First-principles data

Compound	Symmetry	Theory	Surface energy γ [J/m²]
(01-18)-oriented Sc3Te2Se surface	R-3m	r²SCAN	0.66
(01-16)-oriented Na3CaLaN surface	P3m1	r2SCAN+rVV10	0.53